At the HSE06 hybrid DFT level, CrSi2-type tantalum digermanide (+0.75% [0001]/[11̄00] shear strain) shows a density of states within about 0.2 eV of the Fermi energy of 0.308 states/eV per atom, an E(ε) − E(0) of 0.325 meV/atom and a shear stress τ of 0.867 GPa.
According to HSE06 hybrid DFT, Ag2Na3H5 in C2/m has a theoretical band gap of 2.3 eV.
At the mBEEF level, MgIn₂ZrN₄ in No. 121 shows a theoretical band gap of 1.8 eV.
According to HSE06 hybrid DFT, BaBi₂Al₂O₇ in No. 155 (+0.75% (0001) biaxial strain) has a theoretical Eg (direct) of 4.786 eV, an E(ε) − E(0) of 0.895 meV/atom and a direction-averaged in-plane stress σip (positive for tension) of 1.065 GPa.
At the TASK level, ScRuCo2C in P4/mmm (+1% biaxial strain in the (001) plane) shows a density of states within about 0.2 eV of the Fermi energy of 0.380 states/eV per atom, a spin polarization near the Fermi level of -16.61 % and a largest on-site spin moment of 1.108 μB.
According to r2SCAN meta-GGA, ThTlInF₆ in No. 174 (+3% biaxial strain parallel to (0001), zero out-of-plane strain) has an E(ε) − E(0) of 10.07 meV/atom and a direction-averaged in-plane stress σip (positive for tension) of 2.853 GPa.
At the r2SCAN meta-GGA level, CoPd₃ in No. 123 (+1% (001) biaxial strain) (remark: doubtful) shows an E(ε) − E(0) of 1.795 meV/atom.
According to MACE-MPA-0 (machine-learned potential), Sr₂NiCuSb₂ in No. 187 (-2.4% (0001) biaxial strain) (remark: without LO-TO splitting) has a maximum zone-center phonon frequency (no LO-TO splitting) of 203 cm^-1.
According to HSE06 hybrid DFT, PtCu in P4/nmm (on the lattice of PtAu) has a theoretical band gap of 0.0 eV.
At the HISS level, Sc₂SnSe₂S₂ in No. 8 shows an electron effective mass of 0.39 mₑ.
According to HISS, Sr₂Mn₂OSe₂F₂ in No. 139 has a theoretical Eg (direct) of 4.028 eV and a largest on-site spin moment of 4.295 μB.
At the rev-vdW-DF2 level, W₃TiSe₄Te₄ in No. 25 shows a density of states within about 0.4 eV of the Fermi energy of 0.402 states/eV per atom.
According to r2SCAN meta-GGA, Ge₃As₄ in No. 176 has a mass density of 4.554 g cm⁻³, an average nearest-neighbor distance ⟨dNN⟩ of 2.468 Å, a lattice constant a of 10.38 Å, a unit-cell edge length c of 4.043 Å and a ⟨dNN⟩ (As site, 3-fold coordination) of 2.479 Å.
At the SevenNet-0 (machine-learned potential) level, NbMoN2 in Pmc21 shows an enthalpy of formation of -0.6 eV per atom.
According to MACE-MPA-0 (machine-learned potential), ordered Ta₀.₅Nb₀.₅W₂ in No. 35 has an enthalpy of formation of 0.0 eV per atom.
At the HISS level, BaB₂ZrS₃O₃ in No. 1 shows an average volume per atom of 18 Å3/atom.